First-principles data

Mo substituting for Al at the Σ3 (112)[1-10] symmetric tilt grain boundary in IrAl with the CsCl structure, substitutional at the most compressed Al site, one solute per 0.88 nm²
functional: r2SCAN
remark: not checked against measurements
segregation energy from a substitutional site in bulk IrAl (negative if bound): -0.25 eV